formula, case, functional, remark, isotropic hyperfine parameter a for ²⁷Al [MHz], axial part b of the aluminum-27 hyperfine interaction (A∥ = A_iso + 2b) [MHz]
AlN (aluminium nitride), "nearest-neighbor B(Al)–Ca(Al) pair, charge +1, spin 1, about C1 symmetry, nucleus: Al with 4 N at 1.83 to 1.91 Å, 1.91 Å from the atom with the most spin", DFT-HSE06, the isotropic part lacks core polarization, -12.9, 0.72